Computed values

Q: What does r2SCAN+SOC give for Zn6RuCa2 (P-3m1)?
A: The formation energy from the elements is -0.22 eV per atom.

Q: What does PBEsol give for In4SrBa3P4 (I4mm)?
A: The near-Fermi-level density of states (DOS, window half-width ≈ 0.4 eV) is 0.332 states/eV per atom, the G_VRH is 20.26 GPa, the Young's modulus (Voigt–Reuss–Hill average) is 51.09 GPa, the Γ-point frequency of the computational cell's topmost phonon branch is 309.1 1/cm, the mixing energy relative to SrInP and BaInP in the P4/nmm structure is 8.439 meV/atom and the ν_VRH is 0.261.

Task: estimate the B3LYP result for a neutral Al-on-Sc antisite (site 1 of 2) in Sc3InAl2N6 (P2/m) (24-atom cell).
Answer: calculated widest band gap in the vicinity of the Fermi level 2.785 eV and calculated E_LUMO − E_HOMO 2.785 eV

Task: estimate the r2SCAN+D3(BJ) result for sodium incorporated on the barium sublattice (Na_Ba) (site 2 of 2) in Sn2HfBa3O9 (P-3m1) (1 out of 9).
Answer: calculated widest band gap in the vicinity of the Fermi level 3.460 eV and calculated E_LUMO − E_HOMO 0.000 eV

Task: estimate the PBEsol result for Cu2Au3 (C2/m).
Answer: formation energy from the elements -0.03 eV per atom

Q: What does HSE06 give for a (10-10) slab of ZnHf2C (P6_3/mmc) (5.6 Å thick film)?
A: The near-Fermi-level density of states (DOS, window half-width ≈ 0.2 eV) is 0.599 states/eV per atom.

Task: estimate the r2SCAN+rVV10 result for silicon incorporated on the bismuth sublattice (Si_Bi) in Ti2BiNaO6 (P4mm) (1 out of 4) (remark: doubtful: it relaxed to a cell whose proportions differ from the given one's by over 8%).
Answer: total spin moment per cell 1 Bohr magnetons and maximum spin magnetic moment on a single atom 0.089 Bohr magnetons

Task: estimate the HSE06 result for phosphorus incorporated on the antimony sublattice (P_Sb) (site 2 of 7) in Al8AsSb7 (P3m1) (1 out of 21) (remark: doubtful: it includes the strain energy of another functional's geometry).
Answer: substitution energy E_sub -0.61 eV

Task: estimate the r2SCAN result for VScSb (Pnma).
Answer: cell length a 7.175 Å, cell parameter along the b axis 3.848 Å, lattice parameter c 8.451 Å, D_calc 6.196 g/cc, average nearest-neighbor distance 2.732 Å and shortest interatomic contact 2.588 Å

Q: What does vdW-DF2 give for a (10-10) slab of Sn2FeY6 (P-62m) (7.0 Å thick film)?
A: The magnetic moment is 0.02 Bohr magnetons per atom.

Q: What does PBEsol give for titanium incorporated on the ytterbium sublattice (Ti_Yb) in rock-salt YbAs (1 out of 16)?
A: The near-Fermi-level density of states (DOS, window half-width ≈ 0.4 eV) is 4.963 states/eV per atom.

Task: estimate the optB88-vdW result for MoLa4SeS2Te8 (Cm).
Answer: spin polarisation of the electronic states near the Fermi level -10.28 % and maximum spin magnetic moment on a single atom 0.873 Bohr magnetons

Q: What does PBEsol give for GaRbF3 (P-1)?
A: The volume is 19.0 Å^3/atom.

Task: estimate the PET-OMat-S (machine-learned potential) result for AlMo4Nb2Ti (R-3m).
Answer: G_VRH 48.32 GPa, Young's modulus (Voigt–Reuss–Hill average) 133.2 GPa, elastic constant C11 252.8 GPa, elastic constant C12 155.4 GPa, elastic constant C13 137.2 GPa and elastic constant C33 277.0 GPa

Task: estimate the PBEsol result for iron incorporated on the germanium sublattice (Fe_Ge) in Zr3GeO8 (I-42m) (1 out of 4).
Answer: substitution energy E_sub 2.73 eV

Task: estimate the TM result for a nanosheet of ZrHf4Se10 (C2/m) (1L).
Answer: E_vac − E_CBM 4.96 eV

Task: estimate the r2SCAN result for a (1 1 0) slab of Au4VHf (P4/mmm) (4.9 Å thick film) (remark: doubtful).
Answer: surface formation energy 1.13 J/m^2

Task: estimate the r2SCAN result for Sb substituting for Sn (next to 4 Ge) in Sn2Si4CGe5 (R3) (12.5% Sb).
Answer: near-Fermi-level density of states (DOS, window half-width ≈ 0.4 eV) 0.172 states/eV per atom

Task: estimate the LDA result for molybdenum incorporated on the tellurium sublattice (Mo_Te) (site 3 of 5) in In7Te10 (R32) (1 out of 20).
Answer: total spin moment per cell 4 Bohr magnetons and maximum spin magnetic moment on a single atom 2.824 Bohr magnetons

Q: What does mBEEF give for In2Ga2P3As (P3m1) (remark: doubtful: it includes the strain energy of another functional's geometry)?
A: The formation energy from the elements is -0.32 eV per atom.

Task: estimate the r2SCAN+rVV10 result for Ga5BN6 (P-62m).
Answer: effective mass of electrons 0.27 m_0

Task: estimate the TM result for the neutral nitrogen interstitial (N_i) in Cu7Rh (Fm-3m) (rhodium-rich, 32 atoms/cell) (remark: doubtful: it includes the strain energy of another functional's geometry).
Answer: energy of formation 1.66 eV

Task: estimate the PBEsol result for CoCu2Al4 (R-3m).
Answer: cell length a 2.753 Å and lattice parameter c 42.51 Å

Q: What does WC give for a neutral native nitrogen interstitial (N_i) in MoW2N3 (P-6m2) (24-atom supercell)?
A: The near-Fermi-level density of states (DOS, window half-width ≈ 0.4 eV) is 0.402 states/eV per atom.

Task: estimate the HSE06 result for a neutral oxygen monovacancy (V_O) (site 6 of 8) in ZrHfGe2O8 (Pm) (relative to the pure elements, supercell of 24 atoms) (remark: doubtful: it includes the strain energy of another functional's geometry).
Answer: energy of formation 4.72 eV

Q: What does rev-vdW-DF2 give for the (001) surface of WRh3 (Pmmn) (9.5 Å film) (remark: doubtful: it includes the strain energy of another functional's geometry)?
A: The surface formation energy is 2.85 J/m^2.

Q: What does PBEsol give for bismuth incorporated on the sulfur sublattice (Bi_S) in Na2HSI (P-1) (1 out of 6) (remark: doubtful: it relaxed to a cell whose proportions differ from the given one's by over 8%)?
A: The total spin moment per cell is 0.321 Bohr magnetons and the maximum spin magnetic moment on a single atom is 0.034 Bohr magnetons.

Task: estimate the PBEsol result for D022 Ni3W.
Answer: formation energy from the elements -0.11 eV per atom

Task: estimate the PBEsol result for SnPd2U2 (P4/mbm).
Answer: volume 21.0 Å^3/atom

Q: What does PBEsol give for BaSrCa2Zn4Sn4 (C2/m)?
A: The average bond length from Ba to its 14 closest atoms is 3.675 Å and the average bond length from Sr to its 14 closest atoms is 3.677 Å.

Q: What does r2SCAN give for a neutral germanium monovacancy (V_Ge) in GaMnGe (I4/mmm) (relative to the pure elements, supercell of 30 atoms)?
A: The energy of formation is 1.38 eV.

Task: estimate the HSE06 result for CsLaSeTe (R3m).
Answer: calculated E_g 2.39 eV